Computed values

Q: What does r²SCAN give for Ag₃SbSn₂ (P4/mmm)?
A: The D(E) averaged from about 0.2 eV below to about 0.2 eV above EF is 0.360 states/eV per atom.

Q: What does GGA-PBEsol give for Cd3HgS2Te2 (Pmm2) (remark: without LO-TO splitting)?
A: The ω_max(Γ) is 261 cm^-1.

Q: What does r²SCAN+rVV10 give for C₄Cl₆Ge₂O₄Ru (P2₁/c) (remark: doubtful)?
A: The direction-averaged hole mass mh (harmonic mean) is 4.120 m_0.

Task: estimate the rVV10 result for Hf2TaVS8 (P3m1) (on the lattice of Hf2TaZrS8).
Answer: spin polarization around the Fermi energy 50.82 % and largest atomic spin magnetic moment 1.210 μ_B

Task: estimate the GGA-PBEsol result for Ir₇Sb (Fm3̄m).
Answer: ΔHf 0.07 eV per atom

Task: estimate the GGA-PBEsol result for Cd₂Hg₂MgTe₅ (I4̄m2) (+1% uniaxial strain along [001]).
Answer: mean atomic volume 34.4 A^3/atom

Q: What does r²SCAN give for Ge₂Si₃Sn₃ (P3m1) (at 3 GPa)?
A: The cell parameter a is 4.080 angstrom, the cell length c is 13.77 angstrom, the ρ_calc is 4.899 g cm⁻³, the mean nearest-neighbour (NN) spacing is 2.475 angstrom, the minimum distance from Sn to its nearest neighbors is 2.529 angstrom and the maximum first-shell bond length around tin is 2.696 angstrom.

Task: estimate the GGA-PBEsol result for NbPt3 (I4/mmm) (+1.2% biaxial strain in the (001) plane) (remark: doubtful: the average over energy may be far from the value at the Fermi level itself, and can even change the other way).
Answer: D(E) averaged from about 0.2 eV below to about 0.2 eV above EF 0.504 states/eV per atom